With r²SCAN on HSE06 geometries, we obtain for Zn substituting for Ga neighboring Li at an interstitial site in beta-gallium(III) oxide (charge +1, spin 1/2, on the Ga site with 4 O at a mean 1.84 Å, about C1 symmetry, nucleus: O with 2 Ga at 1.90 to 2.01 Å and 1 Zn at 1.92 Å, with the most spin) a quadrupole coupling eQVzz/h of ¹⁷O of -6.19 MHz and a net spin on the atom (in its Voronoi cell) of 0.550 electrons.

With r²SCAN on HSE06 geometries, we obtain for Al substituting for Hf neighboring Cu at an interstitial site in monoclinic hafnia (charge +3, spin 1/2, about C1 symmetry, nucleus: O with 1 Al at 2.03 Å, 3 Hf at 2.22 to 2.70 Å and 1 Cu at 2.36 Å, 2.47 Å from the atom with the most spin) a quadrupole coupling eQVzz/h of ¹⁷O of -1.77 MHz and a net spin on the atom (in its Voronoi cell) of 0.115 electrons.

With r²SCAN on HSE06 geometries, we obtain for In substituting for Zr in baddeleyite (zirconium dioxide) (charge +1, spin 1, about C1 symmetry, nucleus: O with 2 Zr at 2.08 to 2.13 Å and 1 O at 2.32 Å, 2.98 Å from the atom with the most spin) (remark: a lower, rearranged state exists) a quadrupole coupling eQVzz/h of ¹⁷O of -10.5 MHz and a net spin on the atom (in its Voronoi cell) of 0.596 electrons.

With r²SCAN on HSE06 geometries, we obtain for Ag on Zn's site next to Mg on Zn's site in wurtzite ZnO (space group P63mc) (charge 0, spin 1/2, about C1 symmetry, nucleus: O with 3 Zn at 1.94 Å and 1 Ag at 2.29 Å, 2.29 Å from the atom with the most spin) a quadrupole coupling eQVzz/h of ¹⁷O of 1.06 MHz and a net spin on the atom (in its Voronoi cell) of 0.075 electrons.

Calculations on Fe substituting for Hf in hafnon (hafnium silicate) (charge -2, spin 2, about D2d symmetry, nucleus: O with 1 Si at 1.60 Å, 1 Hf at 2.15 Å and 1 Fe at 2.16 Å, 2.16 Å from the atom with the most spin, mean of 4 alike) with HSE (remark: the sign means little, as η is near 1) yield a quadrupole coupling eQVzz/h of ¹⁷O of -2.71 MHz and a field-gradient asymmetry η of 0.94.

With r²SCAN on HSE06 geometries, we obtain for Na substituting for Al in corundum (aluminum oxide) (charge -1, spin 1/2, about C1 symmetry, nucleus: O with 3 Al at 1.87 to 1.96 Å and 1 Na at 2.10 Å, with the most spin) a quadrupole coupling eQVzz/h of ¹⁷O of -8.99 MHz and a net spin on the atom (in its Voronoi cell) of 0.570 electrons.

With r²SCAN on HSE06 geometries, we obtain for Mn on Ti's site in anatase TiO2 (space group I41/amd) (charge +1, spin 2, about Cs symmetry, nucleus: O with 1 Mn at 1.94 Å and 2 Ti at 2.10 to 2.32 Å, 1.94 Å from the atom with the most spin) (remark: a lower, rearranged state exists; a state with opposed spins is lower; the ground state is unsure) a quadrupole coupling eQVzz/h of ¹⁷O of -11.5 MHz and a net spin on the atom (in its Voronoi cell) of 0.805 electrons.

With r²SCAN on HSE06 geometries, we obtain for Pb on Si's site in α-quartz SiO2 (space group P3221) (charge -1, spin 1/2, about C1 symmetry, nucleus: O with 1 Si at 1.58 Å and 1 Pb at 2.13 Å, 2.13 Å from the atom with the most spin) (remark: the sign means little, as η is near 1) a quadrupole coupling eQVzz/h of ¹⁷O of 4.02 MHz.

Calculations on Rh substituting for Hf in ordered Hf0.5Zr0.5O2 (space group #7) (polar orthorhombic phase, Hf and Zr in alternate (001) planes, charge -2, spin 1/2, about C1 symmetry, nucleus: O with 2 Zr at 2.14 to 2.22 Å, 1 Rh at 2.15 Å and 1 Hf at 2.22 Å, 2.15 Å from the atom with the most spin) with r²SCAN on HSE06 geometries yield a quadrupole coupling eQVzz/h of ¹⁷O of -1.86 MHz and a net spin on the atom (in its Voronoi cell) of 0.003 electrons.

With r²SCAN on HSE06 geometries, we obtain for Rh substituting for Mg in periclase (magnesium oxide) (charge 0, spin 1/2, about D4h symmetry, nucleus: O with 5 Mg at 1.98 to 2.09 Å and 1 Rh at 2.28 Å, 2.28 Å from the atom with the most spin, mean of 2 alike) a quadrupole coupling eQVzz/h of ¹⁷O of -1.09 MHz and a net spin on the atom (in its Voronoi cell) of 0.096 electrons.

Calculations on a vacancy of O next to interstitial H in ZrSiO4 (space group I41/amd) (charge 0, spin 1/2, about Cs symmetry, nucleus: O with 1 Si at 1.63 Å and 2 Zr at 2.18 to 2.20 Å, 2.18 Å from the atom with the most spin) with HSE (remark: this charge is never the stable one; the sign means little, as η is near 1) yield a quadrupole coupling eQVzz/h of ¹⁷O of 2.93 MHz and a field-gradient asymmetry η of 0.99.

With HSE, we obtain for Ga on Si's site next to O on C's site in 4H-SiC (space group P63mc) (4H polytype, charge 0, spin 1/2, on the hexagonal site of Si and the quasi-cubic site of C, about C1 symmetry, nucleus: O with 2 Si at 1.76 Å and 1 Ga at 2.15 Å, part of the defect, 2.45 Å from the atom with the most spin) (remark: the sign means little, as η is near 1) a quadrupole coupling eQVzz/h of ¹⁷O of -4.01 MHz and a field-gradient asymmetry η of 0.93.

With PBEsol on HSE06 geometries, we obtain for Zn on Ga's site next to a vacancy of O in InGaZnO4 (space group P2/m) (Ga and Zn ordered in rows, charge 0, spin 1/2, on the O site with 2 Ga and 2 Zn at a mean 1.99 Å, about Cs symmetry, nucleus: O with 2 Ga at 1.87 to 1.95 Å and 2 Zn at 2.05 to 2.21 Å, 2.21 Å from the atom with the most spin, mean of 2 alike) (remark: this charge is never the stable one; the sign means little, as η is near 1) a quadrupole coupling eQVzz/h of ¹⁷O of 2.93 MHz.

Calculations on Fe substituting for La in hexagonal lanthana (space group #164) (charge +1, spin 3, about Cs symmetry, nucleus: O with 1 Fe at 1.90 Å and 3 La at 2.49 to 2.67 Å, 1.9 Å from the atom with the most spin, mean of 2 alike) with HSE (remark: the sign means little, as η is near 1) yield a quadrupole coupling eQVzz/h of ¹⁷O of -1.53 MHz and a field-gradient asymmetry η of 1.